Calculated properties

## SiH4 adsorption on the pristine WC(0001) slab with W termination, non-dissociative adsorption, θ = 1.14 nm⁻²
r2SCAN+rVV10 results
remark: at best metastable, as a reacted form is lower in r2SCAN+rVV10
shortest bond from adsorbate Si to surface W: 2.54 Å
shortest bond from adsorbate H to surface W: 1.84 Å
largest change in Si-H bond length on adsorption: 0.243 Å

## alpha-Al2O3, point defect Ta_Al, charge +2, atom: O with 3 Al at 1.89 to 2.08 Å and 1 Ta at 1.91 Å, 1.9 Å from the defect
HSE06 ΔSCF on r2SCAN geometries results
remark: such values missed their lab check
core-level O 1s binding-energy shift (relative to the perfect crystal): 1.58 eV

## zinc-blende-type AlN alloyed with Er at a cation fraction of 16.7%, stress-free, Al40Er8N48 SQS supercell, one configuration
r2SCAN+rVV10 results
remark: not checked against measurements
energy relative to the wurtzite phase: 78.6 meV per formula unit

## gaseous Sr(C5Me5)2, name: bis(pentamethylcyclopentadienyl)strontium
ωB97X-D3(BJ) results
Sr-C distance (center to ligand): 2.733 Å
C5Me5-Sr-C5Me5 angle: 150 degrees